Simulation summary

[r2SCAN + transition-state theory] interstitial H in amorphous In-Ga-Zn oxide (In:Ga:Zn = 2:2:1), 168-atom sample no. 7 (remark: a learned potential made the glass; the activation energy is too high, to judge by measurements): activation energy of the defect diffusion coefficient, charge +1, 100–400 °C = 1.03 eV, log10 of the diffusion pre-exponential factor D_0 in cm²/s, charge state +1, 100 to 400 °C = -1.6
[HSE06 (relaxed in HSE06) + transition-state theory with r2SCAN prefactors] interstitial H in amorphous In-Zn oxide (In:Zn = 1:2), 156-atom sample no. 3 (remark: a learned potential made the glass; the activation energy is too high, to judge by measurements): activation energy of the defect diffusion coefficient, charge +1, 100–400 °C = 1.10 eV, log10 of the diffusion pre-exponential factor D_0 in cm²/s, charge state +1, 100 to 400 °C = -1.6